Simulation summary

| compound | system | method | remark | F 1s BE (vs. E_vac of the adsorbate-free surface, one-point calibration to experiment) [eV] |
|---|---|---|---|---|
| bare monoclinic HfO2(-111) | F atom (bonded to Cl) of intact adsorbed ClF3, coverage 0.76 per nm² | PBEsol ΔSCF on r2SCAN+rVV10 geometries | its lab check passed, but had no case like this; at best metastable, as a reacted form is lower; less sure, as electrons probably drifted into a level that the hole pulls down | 689.63 |